First-principles data

Calculations on CaCu2SiSe4 (I-42m) with evGW0@r²SCAN (remark: doubtful: the k-mesh, or the interpolation on it, may be too coarse) yield a calculated band gap of 2.09 eV. Calculations on chalcopyrite ZnSnP2 (I-42d) (-1% isotropic strain within the (001) plane) with B3LYP yield a calculated band gap of 1.98 eV. Experimentally, unstrained ZnSnP2 (chalcopyrite, I-42d) has a band gap of 1.45 eV. Calculations on Fe5Ga (Cmmm) (+0.8% isotropic strain within the (001) plane) with WC yield a calculated band gap of 0.00 eV. With HISS, we obtain for Pt3S2Se4 (P3m1) a calculated band gap of 0.58 eV.